Computed values

Calculations on an O atom (bonded to 1 Ga and 2 Zn; to 1 Ga and 3 Zn without the defect; 2.65 Å from the defect) at an O vacancy (charge 0; the missing O was bonded to 3 Ga; nearest metals Ga at 1.4 Å, Ga at 1.7 Å, Ga at 2.4 Å, Zn at 3.4 Å and Zn at 3.7 Å) in amorphous Ga-Zn oxide (Ga:Zn = 1:2) with r2SCAN (remark: such values missed their lab check; a learned potential made the glass; includes a lasting rearrangement of the glass) yield a ¹⁷O QCC (C_Q) of 5.73 MHz and an asymmetry parameter of the nuclear quadrupole interaction of 0.35. With LAK on r2SCAN geometries, we obtain for an O atom (bonded to 3 Ga at 1.87 to 1.93 Å) (the highest in coupling of 3 such) in a-Ga2O3 (quenched structure 8, no defects) (remark: such values missed their lab check; a learned potential made the glass) a ¹⁷O QCC (C_Q) of 5.40 MHz. Calculations on an O atom (bonded to 3 In and 1 Zn; 3.45 Å from the defect) at an O vacancy holding two H (charge +2; as one H on metal and a hydroxyl; the missing O was bonded to 2 In and 1 Ga; nearest metals Ga at 1.8 Å, In at 2.0 Å, In at 2.3 Å, In at 3.2 Å and In at 3.5 Å) in In-Ga-Zn oxide (amorphous, 10:1:1 metal atomic ratio) with r2SCAN (remark: such values missed their lab check; a learned potential made the glass; the sign means little, as η is near 1) yield a ¹⁷O QCC (C_Q) of 2.33 MHz and an asymmetry parameter of the nuclear quadrupole interaction of 0.91. With HSE06 on r2SCAN geometries, we obtain for an O atom (bonded to 2 In and 1 Ga; 3.82 Å from the defect) at interstitial H (charge -1; as a hydroxyl; nearest metals Ga at 2.5 Å, In at 2.7 Å, Ga at 2.7 Å, Ga at 2.9 Å and Ga at 2.9 Å) in In-Ga-O in the amorphous phase (In:Ga at. ratio 1:5) (remark: such values missed their lab check; a learned potential made the glass; metals trap two of the electrons, and in HSE06 such forms are almost never as stable as charge +1) a ¹⁷O QCC (C_Q) of 5.31 MHz. With LAK on r2SCAN geometries, we obtain for an O atom (bonded to 3 In and 1 Ga; 2.70 Å from the defect) at an O vacancy holding one H (charge +1; as H on metal; the missing O was bonded to 3 In and 1 Ga; nearest metals In at 2.0 Å, In at 2.4 Å, Ga at 2.5 Å, In at 2.6 Å and In at 2.8 Å) in amorphous In-Ga oxide (In:Ga = 3:1) (remark: such values missed their lab check; a learned potential made the glass; includes a lasting rearrangement of the glass) a ¹⁷O QCC (C_Q) of -2.64 MHz. With r2SCAN with semicore states, we obtain for an O atom (bonded to 3 In at 2.03 to 2.16 Å) in a-In2O3 (quenched structure 5, no defects) (remark: such values missed their lab check; a learned potential made the glass) a ¹⁷O QCC (C_Q) of 4.36 MHz. Calculations on an O atom (bonded to 2 In, 1 Ga and 1 Zn; to 1 In, 1 Ga and 1 Zn without the defect; 3.04 Å from the defect) at an O vacancy with one H 3.6 Å away (charge -1; as H on metal; the missing O was bonded to 2 In and 1 Zn; the metals nearest to the vacant site are Zn at 1.4 Å, Ga at 1.5 Å, In at 2.4 Å, Zn at 2.9 Å and Zn at 3.5 Å) in amorphous InGaZnO4 (cooled at 3 K/ps) with HSE06 on r2SCAN geometries (remark: such values missed their lab check; a learned potential made the glass; metals trap two of the electrons, and in HSE06 such forms are almost never as stable as charge +1; the sign means little, as η is near 1) yield a ¹⁷O QCC (C_Q) of -3.49 MHz. Calculations on an O atom (bonded to 3 Ga; 2.73 Å from the defect) at an O vacancy holding two H (charge +2; as one H on metal and a hydroxyl; the missing O was bonded to 2 Ga and 1 Zn; nearest metals Ga at 1.6 Å, Zn at 2.7 Å, Ga at 2.8 Å, Ga at 2.8 Å and Ga at 3.1 Å) in In-Ga-Zn oxide (amorphous, 1:2:1 metal atomic ratio) with r2SCAN (remark: such values missed their lab check; a learned potential made the glass) yield a ¹⁷O QCC (C_Q) of 5.85 MHz and an asymmetry parameter of the nuclear quadrupole interaction of 0.12. With LAK on r2SCAN geometries, we obtain for an O atom (bonded to 1 In, 1 Ga and 2 Zn; 3.22 Å from the defect) at interstitial H (charge +1; as a hydroxyl; nearest metals Zn at 2.4 Å, Zn at 2.5 Å, In at 2.5 Å, Ga at 2.7 Å and In at 2.7 Å) in In-Ga-Zn oxide (amorphous, 2:1:3 metal atomic ratio) (remark: such values missed their lab check; a learned potential made the glass; includes a lasting rearrangement of the glass) a ¹⁷O QCC (C_Q) of -2.65 MHz. With r2SCAN, we obtain for an O atom (bonded to 3 In; 3.33 Å from the defect) at an O vacancy holding two H (charge 0; as two H on metals; the missing O was bonded to 1 In and 2 Ga; nearest metals Ga at 2.0 Å, Ga at 2.2 Å, In at 2.3 Å, Ga at 2.8 Å and Ga at 3.5 Å) in In-Ga-O in the amorphous phase (In:Ga at. ratio 1:2) (remark: such values missed their lab check; a learned potential made the glass) a ¹⁷O QCC (C_Q) of 4.94 MHz and an asymmetry parameter of the nuclear quadrupole interaction of 0.25. With HSE06 on r2SCAN geometries, we obtain for an O atom (bonded to 1 Ga and 2 Zn; to 2 Ga and 2 Zn without the defect; 2.97 Å from the defect) at an O vacancy (charge 0; the missing O was bonded to 2 Ga and 1 Zn; nearest metals Zn at 1.5 Å, Ga at 1.6 Å, Ga at 2.5 Å, Zn at 3.0 Å and Ga at 3.3 Å) in Ga-Zn-O in the amorphous phase (Ga:Zn at. ratio 1:1) (remark: such values missed their lab check; a learned potential made the glass) a ¹⁷O QCC (C_Q) of -3.14 MHz. With LAK on r2SCAN geometries, we obtain for an O atom (bonded to 4 Zn at 1.96 to 2.03 Å) (the 2nd highest in coupling of 3 such) in amorphous Ga-Zn oxide (Ga:Zn = 1:5) (defect-free, quenched sample 7) (remark: such values missed their lab check; a learned potential made the glass) a ¹⁷O QCC (C_Q) of -2.26 MHz.